DFT results

HSE06 gives an O self-interstitial (O_i) in perovskite YGaO3 (space group #62) a transition level above valence band (+1/0) of 0.89 eV, a transition level below conduction band (+1/0) of 4.92 eV, a transition level above valence band (0/-2) of 3.54 eV and a transition level below conduction band (0/-2) of 2.28 eV.
r²SCAN gives Rh as a dilute alloying solute in hexagonal TaSi2 (remark: it replaces Ta; with a chemical potential of -1.38 eV for the replaced atom) a heat of solution from its element of -0.33 eV.
r2SCAN+rVV10 with HSE06 band edges predicts that an O antisite on the Se site (O_Se) in monoclinic Bi2O2Se (space group #15) (remark: further charges may be stable) has a transition level above valence band (+2/0) of 0.67 eV and a transition level below conduction band (+2/0) of 0.94 eV.
r2SCAN+rVV10 gives the (110) surface plane of orthorhombic Ca3In2As4 (calcium indium arsenide) (space group #58) (top layer As, then In, Ca and As) a surface energy of 0.8 J/m2.
r2SCAN with HSE06 band edges predicts that Cl on Se's site in Ag2PSe3 (space group P212121) (site 4a at 0.24 0.2 0.79) (remark: further charges may be stable) has a transition level above valence band (+1/-1) of 0.72 eV and a transition level below conduction band (+1/-1) of 1.15 eV.
r2SCAN with HSE06 band edges gives a Co-for-Pt substitution (Co_Pt) in monoclinic CdPtGeO5 (space group #15) (in equilibrium with the phases into which the crystal would decompose) a formation energy with Fermi level at valence band top (charge 0) of -0.05 eV, a formation energy with Fermi level at valence band top (charge -1) of 1.01 eV and a formation energy with Fermi level at valence band top (charge -2) of 2.99 eV.
r2SCAN with HSE06 band edges gives P vacancy in Ga3AlP4 (space group I-42m) (in the growth that favours it most) (remark: further charges may be stable) a formation energy with Fermi level at valence band top (charge +3) of 1.35 eV, a formation energy with Fermi level at valence band top (charge +2) of 1.54 eV, a formation energy with Fermi level at valence band top (charge +1) of 1.67 eV, a formation energy with Fermi level at valence band top (charge 0) of 2.96 eV, a formation energy with Fermi level at valence band top (charge -1) of 4.27 eV and a formation energy with Fermi level at valence band top (charge -2) of 6.45 eV.
r²SCAN predicts that orthorhombic Y3AlO6 (yttrium aluminum oxide) (space group #36) has a nearest neighbours (Al–O) of 1.77 Å and a nearest neighbours (Y–O) of 2.18 Å.
r²SCAN gives the (0001) surface plane of rhombohedral Ca-Mn-Ir compound Ca2MnIr3 (space group #166) (top layer a half-occupied layer of Mn, then Ca) a moment within spheres of topmost atoms (Mn) of 3.90 μB.
r2SCAN with HSE06 band edges predicts that a Be antisite on the Mg site (Be_Mg) in monoclinic MgBe2S3 (magnesium beryllium sulfide) (space group #9) has an emission width at 300 K (electron capture at charge +1) of 0.60 eV.
PBE0 predicts that a Sn–Sn defect pair (Sn_Ga–Sn_Ga) in beta-Ga2O3 (space group #12) has a binding energy (positive if they attract) (Sn_Ga(+1) + Sn_Ga(+1) → Sn_Ga–Sn_Ga(+2)) of -0.49 eV.
r2SCAN+rVV10 predicts that monoclinic NaPbYO3 (sodium lead yttrium oxide) (space group #11) has a theoretical least direct gap of 2.86 eV and a theoretical band gap with spin-orbit coupling of 2.73 eV.